We ran DFT (r2SCAN) on cubic LiYRuH6 (space group F-43m) and found that its mean atoms-in-molecules (AIM) charge on Li is 0.90 e, its mean atoms-in-molecules (AIM) charge on Y is 1.99 e, its mean atoms-in-molecules (AIM) charge on Ru is -0.08 e and its mean atoms-in-molecules (AIM) charge on H is -0.47 e. When tetragonal Ca2Pt4GaSi3 (space group P-4m2) is calculated with DFT (r2SCAN), the Drude plasma energy ħΩ_p is 4.61 eV, the rms band velocity at the Fermi level is 5.51 ×10⁵ m/s, the bulk resistivity × electron mean free path is 13.2 ×10⁻¹⁶ Ω m², the lowest Drude plasma frequency is 2.55 eV, the highest plasma frequency ω_p in any direction is 5.35 eV and the best-axis ρλ is 9.91 ×10⁻¹⁶ Ω m². When SrIrAl (space group P4/nmm) is calculated with DFT (r2SCAN), the bulk modulus K is 56 GPa. When Ni8Ir2Zn (space group C2/m) is calculated with DFT (r2SCAN) (remark: metallic, and in good metals electrons carry most of the heat), the B/G is 2.21, the longitudinal speed of sound is 5.47 km/s, the S-wave velocity V_S is 2.91 km/s, the average sound velocity is 3.25 km/s, the Debye temperature T_D is 429 K and the κ_min is 1.2 W/mK.